formula & symmetry & theory & result \\
\hline
Th$_5$GeSb$_4$ & I4/m, no. 87 & r2SCAN+rVV10 & NN Th–Ge separation 3.00 Å; NN Th–Sb separation 3.16 Å \\
MnFeRuGa & Cm, no. 8 & r²SCAN & NN Mn–Fe separation 2.55 Å; NN Fe–Ga separation 2.57 Å; NN Mn–Ru separation 2.58 Å \\
Sr$_2$BiSnO$_6$ & P2$_1$/c, no. 14 & r²SCAN & NN Sn–O separation 2.07 Å; NN Bi–O separation 2.21 Å; NN Sr–O separation 2.52 Å \\
Ti4FeAl2O & P-3m1 & r²SCAN & NN Ti–O separation 2.13 Å; NN Ti–Fe separation 2.55 Å; NN Ti–Al separation 2.76 Å \\
FePd$_2$Pt$_5$ & I4/mmm, no. 139 & r²SCAN & NN Fe–Pt separation 2.71 Å; NN Pt–Pt separation 2.71 Å; NN Pd–Pd separation 2.76 Å \\
TiNb$_2$Ir$_9$ & P4/mmm, no. 123 & r²SCAN & NN Nb–Ir separation 2.73 Å; NN Ir–Ir separation 2.74 Å; NN Ti–Ir separation 2.74 Å \\
CmZnAsO & P4/nmm & r²SCAN & nearest-neighbour distance d(Cm–O) 2.32 Å; NN Zn–As separation 2.55 Å \\
Ba2Pd4SnSb3 & P-4m2 & r²SCAN & NN Pd–Sb separation 2.72 Å; NN Pd–Sn separation 2.74 Å; NN Ba–Pd separation 3.56 Å \\
Mn$_5$Pd$_6$Zn & Immm, no. 71 & r²SCAN & NN Pd–Zn separation 2.67 Å; NN Mn–Pd separation 2.68 Å \\
Mg8Ga3Ge2 & Cmmm & r²SCAN & NN Mg–Ge separation 2.73 Å; NN Mg–Ga separation 2.81 Å \\
NiZnP & F-43m & r²SCAN & NN Ni–P separation 2.36 Å; NN Ni–Zn separation 2.36 Å \\
Nb$_5$Ge & Cmmm, no. 65 & r²SCAN & NN Nb–Nb separation 2.79 Å; NN Nb–Ge separation 2.81 Å \\
Pd3Au2Zn2 & C2/m & r²SCAN & NN Au–Zn separation 2.65 Å; NN Pd–Zn separation 2.67 Å \\
V6GaSn & Pm-3 & r²SCAN & NN V–V separation 2.40 Å; NN V–Ga separation 2.74 Å; NN V–Sn separation 2.77 Å \\
La3RuIn3Ge2 & P-62m & r²SCAN & NN Ru–In separation 2.88 Å; NN In–Ge separation 2.95 Å; NN La–Ru separation 3.01 Å \\
Ca$_2$Tl$_2$N & P-3m1, no. 164 & r²SCAN & NN Ca–N separation 2.40 Å; NN Tl–Tl separation 3.33 Å \\